Computed values

crystal, system, functional, remark, (+1/0) charge transition level above the VBM of 4H-SiC [eV], (0/-1) charge transition level above the VBM of 4H-SiC [eV]
interstitial H near the interface of SiO2 on the polar faces of 4H-SiC, "7.0 Å into the 4H-SiC from interface 2, the C face, (000-1), of 4H-SiC against SiO2, bonded to 1 C + 1 Si at charge +1, bonded to 4 Si at charge -1", r²SCAN, one site in one model; a metastable level in HSE06; the same calculation in HSE06 missed its lab check, 2.04, 0.75